Simulation summary

| crystal | space group | system | theory | remark | result |
|---|---|---|---|---|---|
| In-Ga-O in the amorphous phase (In:Ga at. ratio 1:2) | - | Ga atom (bonded to 4 O; 3.34 Å from the defect) at an O vacancy with two H 3.5 and 4.1 Å away (charge 0; as two H on metals; the missing O was bonded to 1 In and 2 Ga; the metals nearest to the vacant site are Ga at 2.0 Å, In at 2.0 Å, Ga at 2.3 Å, In at 3.0 Å and In at 3.5 Å) | LAK on r²SCAN geometries | such values missed their lab check; a learned potential made the glass | gallium-71 quadrupolar coupling C_Q -13.1 MHz |
| hafnium zirconate (HfZrO4) | Pc | substitutional Sr on the Hf site paired with substitutional La on the Zr site (Sr_Hf–La_Zr), atomically ordered alloy, global-minimum geometry for each charge state q | DD-r²SCAN | not checked against measurements | Ω_rel for q = -1 with EF at the valence-band maximum 28.4 Å^3; relaxation volume for q = -1, EF at the CBM 26.3 Å^3; gradient of formation energy against tensile biaxial strain, (001) plane, charge -1, p-type limit (EF at VBM) -488 meV/%; strain sensitivity of the charged-state formation energy at the VBM, q = -1, uniaxial tensile stress along [100], signed per unit tensile strain -73 meV/% |
| gallium mononitride (GaN) | - | substitutional Mn on the Ga site paired with substitutional Li on the Ga site (Mn_Ga–Li_Ga), charge -1, Cs symmetry, atom: the defect's Li, with 4 N as neighbours | r²SCAN | - | single-atom spring constant k_max along the stiffest direction with all other atoms clamped 6.41 eV/Å²; on-site force constant along the intermediate principal axis (all other atoms fixed) 5.84 eV/Å²; on-site IFC (softest axis, other atoms fixed) 3.95 eV/Å² |
| AlF3(a) → AlF2(a) + F(a) on the Al-terminated (10-11) face of Ni2Al3 | - | - | harmonic transition-state theory on r²SCAN+rVV10//rev-vdW-DF2 | the same calculation in rev-vdW-DF2 missed its lab check on barriers | log10 of the rate constant of the forward reaction in s⁻¹ at 200 °C 4.3; log10 of the rate constant of the forward reaction in s⁻¹ at 300 °C 5.9; log10 of the rate constant of the forward reaction in s⁻¹ at 400 °C 7.0; base-10 logarithm of the per-site reverse rate constant in s⁻¹ at 300 °C and unit coverages 9.3; log10 of the fraction of gas-phase collisions with the surface that lead to reaction at 300 °C 0.0 |
| fluorinated m-HfO2(001) with 7.6 bridging F/nm² | - | B atom (bonded to 4 H and B; 2.5 Å above the adsorbate-free surface's top heavy atom) of intact adsorbed B2H6, adsorbate coverage of 0.95 per nm² | HSE06 ΔSCF on r²SCAN+rVV10 geometries | its lab check passed, but had no case like this; one of several forms of this termination; the surface is metastable, as it has a lower form; at best metastable, as a reacted form is lower | B 1s core ionization energy (relative to the vacuum level of the surface with no adsorbate, calibrated using one experimental peak) 196.01 eV |
| surface-hydroxylated anatase TiO2(001) (4.7 OH_t/nm²) | - | N atom (in C2H8NOTi; bonded to H, 2 C and Ti; donating an H bond to O) of the adsorbed product of the step (O)2Ti(NMe2)2* + H2O → (O)2Ti(NMe2)(OH)* + HNMe2 (earlier: Ti(NMe2)4 binds at O-H and loses NMe2 as HNMe2, then the grafted group loses NMe2 as HNMe2 to another O-H), adsorbate coverage of 0.78 per nm² | PBEsol ΔSCF on r²SCAN+rVV10 geometries | its lab check passed, but had no case like this; the real surface's full reconstruction is left out; one NMe2 had taken a further hydrogen beforehand, which the equation doesn't show; the product may have lower forms | N 1s core ionization energy (relative to the vacuum level of the surface with no adsorbate, calibrated using one experimental peak) 406.05 eV |
| cubic boron monoarsenide | - | substitutional Ca on the B site (Ca_B), at the chemical-potential limit giving the lowest formation energy, Δμ(Ca) = -2.67 eV, Δμ(B) = -0.24 eV (elemental references) | r²SCAN with HSE06 band edges | not converged with the cell's size; not checked against measurements | defect formation energy of the +1 charge state for EF at the valence band edge 6.67 eV; defect formation energy of the 0 charge state for EF at the valence band edge 7.05 eV; defect formation energy of the -1 charge state for EF at the valence band edge 7.87 eV; midgap formation energy 6.95 eV |
| tantalum heminitride (Ta2N) | P-3m1 | suspended 1.08 nm diameter [2-1-10]-oriented nanowire, Ta14N7 per period, 21 atoms in total | RPBE on rescaled r²SCAN geometries | this method missed its lab check on elements' work functions | WF 4.07 eV |
| ferroelectric lithium metatantalate | - | substitutional Ag on the Ta site (Ag_Ta) | DD-RSH-CAM | less sure for a partly filled d or f shell | trap level Et − Ev (-3/-2) 3.02 eV; trap depth Ec − Et (-3/-2) 3.52 eV; trap level Et − Ev (-4/-3) 3.85 eV; trap depth Ec − Et (-4/-3) 2.69 eV |
| pristine Mo(110) slab | - | band of the scissor of NH2 bonded to two Mo (2 modes per cell) at the reacting site after the step N2H4 → NH2* + NH2* (N2H4 dissociates at its N-N bond), 1.1 nm² surface cell | r²SCAN+rVV10 | such values missed their lab check in r2SCAN+rVV10; the product may have lower forms | intensity-weighted mean harmonic frequency 1535 cm-1; harmonic frequency with H replaced by D 1131 cm-1 |
| Ga on Si's site near the interface of SiO2 on Si(001) (model 3) | - | 1.6 Å into the amorphous SiO2 from interface 2, at a site bonded to 4 O, Fermi level at the VBM of Si, against α-Ga and Si | HISS | one site in one model; a hybrid's energy for a metal is a doubtful reference; not checked against measurements | E^f (q = -1) 3.85 eV |
| gallium monophosphide (GaP) | - | substitutional Mg on the Ga site (Mg_Ga), charge -1, atom: P with 3 Ga at 2.32 to 2.33 Å and 1 Mg at 2.46 Å, 2.5 Å from the defect | r²SCAN | - | QTAIM atomic charge of P in the ground state -1.04 e; defect-induced change in the Bader charge on phosphorus -0.24 e |
| bare GaAs(110) surface | - | C atom (bonded to 3 H and Al; one of 2 alike) of intact adsorbed AlMe2(OiPr), adsorbate coverage of 0.74 per nm² | r²SCAN ΔSCF on r²SCAN+rVV10 geometries | not checked against measurements | C 1s core-level shift with respect to C bound to 3 H and Al in gaseous dimethylaluminum isopropoxide -1.36 eV; initial-state part of the C 1s shift (relative to C bonded to 3 H and Al in gaseous AlMe2(OiPr)) 0.19 eV; final-state (screening) part of the C 1s shift relative to C bonded to 3 H and Al in gaseous AlMe2(OiPr) -1.55 eV |
| fluorine-terminated β-phase Ga2O3(010), terminal F 2.9 nm⁻², bridging F 8.7 nm⁻² | - | etch step *GaF3 + HCl(g) → *GaF3-Cl + H (on 1 O), where Cl is shared with Ga (HCl splitting its H-Cl bond), cell area 1.37 nm² | HSE06-D3(BJ)//r²SCAN+rVV10 | not checked against measurements; the surface is metastable, as it has a lower form | adsorption energy of the pre-reaction complex (negative if exothermic) -0.62 eV; energy of the same dissociation from the separated reactants to its lowest product found, which may be bonded otherwise than in the equation -1.03 eV |
| wurtzite AlN with Ca on 4.17% of the cation sites and Sn on 4.17% of the cation sites | - | stress-free, one quasi-random Al44Ca2Sn2N48 cell, lowest unconstrained path found for polarization reversal in 48 formula units | r²SCAN | not checked against measurements | ferroelectric switching energy barrier 81.1 meV per formula unit |
| amorphous In-Zn oxide (In:Zn = 2:1) | - | O atom (bonded to 1 In and 2 Zn; to 2 In and 2 Zn without the defect; 3.93 Å from the defect) at an O vacancy holding one H (charge -1; as H on metal; the missing O was bonded to 4 In; nearest metals In at 2.0 Å, In at 2.2 Å, In at 2.3 Å, In at 2.6 Å and Zn at 3.5 Å) | r²SCAN | not checked against measurements; a learned potential made the glass; it may ionize in a larger cell; metals trap two of the electrons, and in HSE06 such forms are almost never as stable as charge +1; without the cell's charged background, about 0.2 eV higher per unit of positive charge; with the core hole its sign may differ | ΔEB(O 1s, initial state) with respect to the pristine-film O average -0.11 eV; initial-state O 1s core-level binding energy shift relative to the same atom in the defect-free structure -0.34 eV |
| a-InGaZnO (In:Ga:Zn = 3:2:1) | - | O atom (bonded to 1 Ga and 2 Zn at 1.80 to 1.92 Å), sample 5, generated by quenching, no defect introduced | r²SCAN with semicore states | such values missed their lab check; a learned potential made the glass | ¹⁷O quadrupolar coupling constant C_Q 5.41 MHz |
| O vacancy near the interface of ZrO2/SiO2 on the Si(001) substrate | - | 0.4 Å into the a-SiO2 layer from interface 3, its second interface with ZrO2, bonded to 1 Si and 2 Zr | HISS | one site in one model; the same calculation in HSE06 missed its lab check | defect level (+2/0) above EV of silicon 0.06 eV |
| Rh(EtCp)(chd) adsorbed on Rh(111) precovered with 5.7 NH per nm² | - | 1.57 nm² cell, chd: 1,3-cyclohexadiene | RPBE//rev-vdW-DF2 | the same calculation in rev-vdW-DF2 missed its lab check on clean surfaces | adsorbate binding energy (negative = attractive) 0.42 eV |
| the gas-phase abstraction Al(CH3CH(CH3)O)(CH3)2 + CF3 → Al(CH3CH(CH3)O)(CH2)(CH3) + CHF3 | - | - | ωB97X-D3(BJ) | - | entropy of activation at 298 K with respect to the free reactants (doublet channel, 1 bar standard state) -177.3 J/(mol K); ΔZPVE from the separated reactants to the doublet TS -9.5 kJ/mol |
| the aqueous conversion of [Sn(H2PO4)2(H2O)] (distorted trigonal pyramidal, singlet, ligand bound by 2 phosphoryl O, protonated at phosphoryl O ×4) to [Sn(H2PO4)2(H2O)2] (seesaw, singlet, ligand bound by 2 phosphoryl O, protonated at phosphoryl O ×4) | - | balanced by liquid water; ligand, in any protonation state: phosphate | r²SCAN-D4/SMD//B3LYP-D4 with no outer waters | not checked against measurements | standard Gibbs energy change (ΔG°, 25 °C) 9.6 kJ/mol |
| N diffusion along the coincidence interface of Ir(111) with N-terminated wurtzite AlN(000-1) | - | matched at 4:3 surface cells, rotated by 30°, AlN strained by 1% and 1% | r²SCAN | this method missed its lab check; an idealized interface | activation energy for migration of interstitial N along [-101] 0.95 eV; activation energy for migration of interstitial N along [1-21] 0.95 eV |
| germanium (Ge) | - | W at a substitutional site (W_Ge), at the measured lattice, charge -1, spin 1/2, about D2d symmetry, nucleus: Ge with 4 Ge at 2.45 Å, 4.01 Å from the atom with the most spin, mean of 4 alike | HSE | the isotropic part lacks core polarization | a_iso(⁷³Ge) -17.8 MHz; ⁷³Ge axial hyperfine parameter b (defined by A∥ = a + 2b) -0.88 MHz |
| reaction Ni(Cp)* → Ni* + (Cp)* on Ni/Si-terminated NiSi(111) precovered with 10.4 O per nm² | - | supercell area of 1.16 nm² | rev-vdW-DF2 | the layer has a lower arrangement that the search missed; the saddle has no imaginary mode on a rigid slab; the surface itself rearranges; counts from the reactant's rearranged layer; the top may be too high, as its layer is in a higher form than the reactant's; the search may have missed a lower arrangement of the layer; may include a further rebuilding of the surface | Ni-C bond length in the transition state (breaking bond) 3.00 Å; net adsorbate charge at the transition state from Bader analysis -0.70 e; E_ZPE(TS) − E_ZPE(IS) -0.01 eV |
| Ru(Me-amd)2(CO)2 adsorbed on Ru(10-15) precovered with 5.9 Si per nm² | - | 1.69 nm² cell, Me-amd: N,N'-dimethylacetamidinate | r²SCAN+rVV10//rev-vdW-DF2 | the same calculation in rev-vdW-DF2 missed its lab check on clean surfaces; an adsorbed state may be short-lived; the clean surface was searched harder than the layer; it binds differently on the clean surface | coverage-induced change in adsorption energy from the clean surface (positive if weaker) 3.28 eV |
| initially bare Si(111), with adatoms and rest atoms (2×2), after adsorbing 3.9 F per nm² | - | removal of one surface atom as SiF(g), 1.53 nm² cell | HSE06//r²SCAN+rVV10 | not checked against measurements; an upper bound | E_removal (easiest site found, any ligands from the surface) 4.28 eV |
| amorphous InGaZnO4 | - | O atom (neighbours Ga at 1.92 Å (which has 4 O), In at 2.12 Å (5 O), Zn at 2.19 Å (4 O), In at 2.29 Å (4 O); 2.54 Å from the defect) at an O vacancy holding one H (charge -1; as H on metal; the missing O was bonded to 3 In and 1 Zn; nearest metals In at 1.7 Å, Zn at 1.7 Å, In at 2.1 Å, In at 2.5 Å and Ga at 3.6 Å) | LAK on r²SCAN geometries | such values missed their lab check; a learned potential made the glass; it may ionize in a larger cell; metals trap two of the electrons, and in HSE06 such forms are almost never as stable as charge +1 | ¹⁷O quadrupolar coupling constant C_Q 2.79 MHz; quadrupole asymmetry parameter η 0.59 |
| tetragonal perovskite barium metatitanate | - | substitutional Pd on the Ba site (Pd_Ba) | HSE | the perfect host is probably unstable at 0 K | distance between Pd and its nearest neighbor O in the -1 charge state 2.17 Å; off-centre displacement of the Pd atom at charge -1 0.55 Å; distance between Pd and its nearest neighbor O in the -2 charge state 2.65 Å; off-centre displacement of the Pd atom at charge -2 0.49 Å |
| GaSe-type Ga2SSe homobilayer with S-terminated inner faces and Se-terminated outer faces in AbbA CbbC stacking, Ga pairs in the middle of each layer | - | site order: bottom to top, uppercase = anion | rev-vdW-DF2 | not checked against measurements; sensitive to the choice of valence shells | ΔE relative to AbbA BaaB stacking -4.02 meV per unit cell; van der Waals gap (distance between facing atomic planes) 3.046 Å |
| gold (Au) | Fm-3m | Pd_Au at the 60° 1/2⟨110⟩ dislocation, dislocation with b = 1/2⟨110⟩ lying along ⟨110⟩ in the (111) slip plane, defect–image distance 8.7 Å along the line | GGA-PBEsol | - | nearest-neighbor distance of Pd at the dislocation core 2.79 Å; Löwdin charge on Pd at the dislocation core -0.07 e; lowest-energy site to core center distance 5.5 Å; percentage excess in Voronoi volume at its preferred site in the pristine core -0.7 % |
| Pca2_1 ZrO2 (001) slab in vacuum (6 cation layers) | - | polar c axis, 1 HCl adsorbed on each surface per 27 Å² cell, surfaces labeled by the as-cut polarization | one-shot HSE06 on r²SCAN+rVV10 orbitals and geometries | not checked against measurements; the film left that phase as it relaxed, and what it became depends on the search; rough, as the bare film leaves this phase | binding energy per adsorbed HCl relative to the pristine film (negative for favorable binding) -1.770 eV |
| the aqueous oxidation of the Si-H bond of Si-H at a corner of a ten-atom cage cut from silicon and capped with H, as on a (111) face (a cluster model of silicon) by ClO⁻ | - | 3 further explicit waters, etchant at 1 mol/L, multistep oxidation | ωB97M-V/SMD//B3LYP-D4 | this method missed its lab check; the change with temperature is unreliable; only the oxidant's O transfer was searched, and its Cl transfer may be much faster | maximum Gibbs energy rise from the reactants or any minimum to a later transition state at 80 °C 104.4 kJ/mol; base-10 logarithm of the per-bond Eyring rate in s⁻¹ at 80 °C and an etchant concentration of 1 mol L⁻¹ -2.6 |